DFT results

CdHgS2, film, in (100) orientation,, about 10 Å thick ({110} on the underlying cubic axes) by DFT (LDA) -> electron affinity 4.90 eV
LiCaCoH6 (space group F-43m), (110) slab, 9.4 Å film by DFT (r2SCAN) -> electron affinity 2.69 eV
Ca2AsI (space group R-3m), (11-20) slab, 4.3 Å film by DFT-PBEsol -> electron affinity 2.47 eV
CoI3 (space group C2/m), two-dimensional (2D) nanosheet, 3 layers by rVV10 -> electron affinity 4.89 eV
TiGeTe6 (space group C2/m), two-dimensional (2D) nanosheet, 2 layers by MS1 -> electron affinity 4.36 eV
HfGeO4 (space group P-42_1m), (100) slab, 6.9 Å film by DFT-PBEsol -> electron affinity 4.52 eV
KTlCl4 (space group I4_1/a), (001) slab, 7.5 Å film by PBEsol+D3(BJ) -> electron affinity 4.79 eV
LiBeAs (space group P6_3mc), (11-20) slab, 5.8 Å film by DFT (r2SCAN) -> electron affinity 3.75 eV
Ca2H3Br (space group P-3m1), (10-10) surface, 10.0 Å film by BLYP -> electron affinity 0.74 eV
CsK4H5 (space group C2/m), (110) slab, 11.5 Å film by DFT (r2SCAN) -> electron affinity 0.71 eV
Ag2CdSiSSe3 (space group Cm), (010) slab, 4.1 Å film by r2SCAN+D3(BJ)-ATM -> electron affinity 3.42 eV
Na2TlPS4 (space group I-42m), (100) surface, 3.5 Å film by DFT (LDA) -> electron affinity 3.88 eV